Computed values

[r2SCAN] ordered W0.25Mo0.75N (P6_3mc), -2% isotropic strain within the (0001) plane (remark: doubtful): energy relative to the unstrained cell = 16.09 meV/atom
[PBE] ordered PbS0.75Se0.25 (R-3m), uniaxial [0001] strain of -2.4%: lowest optical phonon at the zone centre (negative if imaginary) = 28.62 cm⁻¹